Computed values

With GGA-PBEsol, we obtain for MgCr4O8 (F-43m) (nonmagnetic calculation) a computed band-gap energy of 0.00 eV.

Calculations on MnZnOS (P3m1) (under uniaxial strain of -2.25% in the [0001] direction, other dimensions fixed) with TASK yield a computed band-gap energy of 1.33 eV.